1. VSi2 (P6_222), (0001)-oriented surface, C40 structure, 19.0 Å slab, relaxed in the 1×1 cell, cut between atomic planes 2.11 Å apart, with V and Si outermost on both sides, for the outermost Si atom: r2SCAN meta-GGA (remark: r2SCAN probably overstates the clean faces' magnetism) outward displacement from the bulk site 0.05 Å, lateral displacement from the bulk site 0.06 Å, Bader charge -0.42 e, shortest Si-V distance 2.509 Å, atomic magnetic moment 0.02 μB
2. N,F-codoped polar orthorhombic Hf0.5Zr0.5O2 (Pca2_1) with N on 1.56% and F on 1.56% of the anion sites, stress-free, one quasi-random Hf16Zr16O62NF cell, uniform polarization reversal with the polar and spacer layers swapping roles: r²SCAN+rVV10 (remark: this method missed its lab check; another path to the same state is lower; real films switch at far lower fields) intrinsic coercive field from the path's steepest slope (forward) 18.0 MV/cm, intrinsic coercive field from the path's steepest slope (backward) 14.5 MV/cm